First-principles data

MgTaPt2 in P4/mmm was studied in DFT-PBEsol (remark: without LO-TO splitting), where its highest zone-center phonon frequency equals 293 cm-1.

Mo2Ru2CoIrSi6 in Fmm2 (shear strain of +1.2% between the [010] and [001] directions) was studied in PET-OMAD-S (machine-learned potential) (remark: without LO-TO splitting), where its highest zone-center phonon frequency equals 379 cm-1.

TlSbTeO6 in P312 (+2% biaxial strain in the (0001) plane) was studied in DFT-r2SCAN (remark: without LO-TO splitting), where its highest zone-center phonon frequency equals 657 cm-1.

Within rVV10, BiIn2SbTe6 in Cm (shear strain of +2.25% between the [100] and [010] directions) (remark: without LO-TO splitting) is found to have a highest zone-center phonon frequency of 148 cm-1.

Au2Cu2SnSb in I4mm was studied in MACE-MPA-0 (machine-learned potential) (remark: without LO-TO splitting), where its highest zone-center phonon frequency equals 152 cm-1.

Mo2ZrS3Te3 in P3m1 was studied in r2SCAN+rVV10 (remark: without LO-TO splitting), where its highest zone-center phonon frequency equals 364 cm-1.

InGa2AlN2As2 in Pm was studied in DFT-PBEsol (remark: without LO-TO splitting), where its highest zone-center phonon frequency equals 559 cm-1.

Within DFT-r2SCAN, LuAlO3 (LuAP) in P21/m (remark: without LO-TO splitting) is found to have a highest zone-center phonon frequency of 802 cm-1.